the reaction SiHBr* → SiBr* + H* on Si-terminated NbSi2(10-12) by harmonic transition-state theory on r2SCAN+rVV10//rev-vdW-DF2 (remark: the same calculation in rev-vdW-DF2 missed its lab check on barriers) → lg(k$_{fwd}$/s⁻¹) at 200 °C 13.0, lg(k$_{fwd}$/s⁻¹) at 300 °C 13.1, lg(k$_{fwd}$/s⁻¹) at 400 °C 13.1, log10(k$_{rev}$/s⁻¹) at 300 °C, per site at unit coverages 8.6
decomposition of surface-bound MoO(C$_2$H$_5$)F$_3$ to surface-bound MoO(C$_2$H$_4$)F$_3$ and hydrogen adatom on Mo(110) by harmonic transition-state theory on rev-vdW-DF2 (remark: this method missed its lab check on barriers) → lg(k$_{fwd}$/s⁻¹) at 200 °C 6.5, lg(k$_{fwd}$/s⁻¹) at 300 °C 7.6, lg(k$_{fwd}$/s⁻¹) at 400 °C 8.4, log10(k$_{rev}$/s⁻¹) at 300 °C, per site at unit coverages 0.6
the reaction SiIN(C(CH3)(NCH3))(CH3)* → Me-amd* + SiI* on Ru/Si-terminated CsCl-type RuSi(110), Me-amd: N,N'-dimethylacetamidinate by harmonic transition-state theory on optB88-vdW//rev-vdW-DF2 (remark: the same calculation in rev-vdW-DF2 missed its lab check on barriers; the saddle has no imaginary mode on a rigid slab) → lg(k$_{fwd}$/s⁻¹) at 200 °C 7.0, lg(k$_{fwd}$/s⁻¹) at 300 °C 7.9, lg(k$_{fwd}$/s⁻¹) at 400 °C 8.6, log10(k$_{rev}$/s⁻¹) at 300 °C, per site at unit coverages 11.9
O-O bond scission in adsorbed O$_2$ to give 2 O* on Cu(111) by harmonic transition-state theory on RPBE//rev-vdW-DF2 → lg(k$_{fwd}$/s⁻¹) at 200 °C 11.9, lg(k$_{fwd}$/s⁻¹) at 300 °C 12.1, lg(k$_{fwd}$/s⁻¹) at 400 °C 12.3, log10(k$_{rev}$/s⁻¹) at 300 °C, per site at unit coverages -7.8, log₁₀ of the surface reaction probability per collision from the gas phase at 300 °C -3.1
the reaction ScCp3* + H* → ScCp2* + CpH* on Al/Sc-terminated Al3Sc(111) by harmonic transition-state theory on rev-vdW-DF2 (remark: this method missed its lab check on barriers; only an estimate, as no saddle converged) → log10 of the forward rate coefficient in s⁻¹ per surface site at 200 °C, for unit coverages of the reactants -6.4, log10 of the forward rate coefficient in s⁻¹ per surface site at 300 °C, for unit coverages of the reactants -3.1, log10 of the forward rate coefficient in s⁻¹ per surface site at 400 °C, for unit coverages of the reactants -0.7, log10(k$_{rev}$/s⁻¹) at 300 °C, per site at unit coverages -2.1
decomposition of surface-bound CCHCH$_2$CCCH$_2$CH$_2$CHO to surface-bound CCHCH$_2$CCCH$_2$CH$_2$CO and hydrogen adatom on Ru(0001) by harmonic transition-state theory on r2SCAN+rVV10//rev-vdW-DF2 (remark: the same calculation in rev-vdW-DF2 missed its lab check on barriers) → lg(k$_{fwd}$/s⁻¹) at 200 °C 12.5, lg(k$_{fwd}$/s⁻¹) at 300 °C 12.7, lg(k$_{fwd}$/s⁻¹) at 400 °C 12.9, log10(k$_{rev}$/s⁻¹) at 300 °C, per site at unit coverages 6.7
surface reaction NH$_2$(ads) + O(ads) → NH(ads) + OH(ads) on Ir(111) by harmonic transition-state theory on optB88-vdW//rev-vdW-DF2 (remark: the same calculation in rev-vdW-DF2 missed its lab check on barriers) → log10 of the forward rate coefficient in s⁻¹ per surface site at 200 °C, for unit coverages of the reactants 2.8, log10 of the forward rate coefficient in s⁻¹ per surface site at 300 °C, for unit coverages of the reactants 4.6, log10 of the forward rate coefficient in s⁻¹ per surface site at 400 °C, for unit coverages of the reactants 5.9, log10(k$_{rev}$/s⁻¹) at 300 °C, per site at unit coverages 4.6
Si$_3$H$_8$* dissociation to SiH$_3$SiHSiH$_3$* + H* over Si-precovered, Si-terminated tetragonal MoSi$_2$(112) (16.9 adatoms/nm²), surface cell area 1.24 nm² by harmonic transition-state theory on RPBE//rev-vdW-DF2 (remark: the surface itself rearranges; the layer rearranges into a lower form than its reference; the layer has a lower arrangement that the search missed; counts from the reactant's rearranged layer; the reactant is unbound in this method, so this means little) → lg(k$_{fwd}$/s⁻¹) at 200 °C 6.3, lg(k$_{fwd}$/s⁻¹) at 300 °C 7.2, lg(k$_{fwd}$/s⁻¹) at 400 °C 7.9
surface reaction BH$_3$(ads) + Cl(ads) → BH$_2$(ads) + HCl(ads) on Rh(211) by harmonic transition-state theory on RPBE//rev-vdW-DF2 (remark: probably too high; no saddle, and the path may rise further; a reactant or product has no intact minimum) → log10 of the forward rate coefficient in s⁻¹ per surface site at 200 °C, for unit coverages of the reactants -2.1, log10 of the forward rate coefficient in s⁻¹ per surface site at 300 °C, for unit coverages of the reactants 0.9, log10 of the forward rate coefficient in s⁻¹ per surface site at 400 °C, for unit coverages of the reactants 3.1
reaction of adsorbed SiCl with adsorbed H to give adsorbed HCl and adsorbed Si on the (111) surface of NiSi terminated by both Ni and Si by harmonic transition-state theory on r2SCAN+rVV10//rev-vdW-DF2 (remark: the same calculation in rev-vdW-DF2 missed its lab check on barriers) → log10 of the forward rate coefficient in s⁻¹ per surface site at 200 °C, for unit coverages of the reactants -6.5, log10 of the forward rate coefficient in s⁻¹ per surface site at 300 °C, for unit coverages of the reactants -3.1, log10 of the forward rate coefficient in s⁻¹ per surface site at 400 °C, for unit coverages of the reactants -0.7, log10(k$_{rev}$/s⁻¹) at 300 °C, per site at unit coverages 10.7
TiBr$_4$(ads) → TiBr$_3$(ads) + Br(ads) on Si-terminated C54-phase TiSi$_2$(111) by harmonic transition-state theory on rev-vdW-DF2 (remark: this method missed its lab check on barriers) → lg(k$_{fwd}$/s⁻¹) at 200 °C 10.1, lg(k$_{fwd}$/s⁻¹) at 300 °C 10.5, lg(k$_{fwd}$/s⁻¹) at 400 °C 10.8, log10(k$_{rev}$/s⁻¹) at 300 °C, per site at unit coverages 7.8, log₁₀ of the surface reaction probability per collision from the gas phase at 300 °C 0.0
surface reaction SiClN(C(CH$_3$)(NCH(CH$_3$)$_2$))(CH(CH$_3$)$_2$)(ads) → iPr-amd(ads) + SiCl(ads) on NiSi$_2$(111) with Si termination, iPr-amd: N,N'-diisopropylacetamidinate by harmonic transition-state theory on optB88-vdW//rev-vdW-DF2 (remark: the same calculation in rev-vdW-DF2 missed its lab check on barriers; the barrier may be too low, as DFT didn't follow the whole path) → lg(k$_{fwd}$/s⁻¹) at 200 °C 6.5, lg(k$_{fwd}$/s⁻¹) at 300 °C 7.6, lg(k$_{fwd}$/s⁻¹) at 400 °C 8.5, log10(k$_{rev}$/s⁻¹) at 300 °C, per site at unit coverages 6.8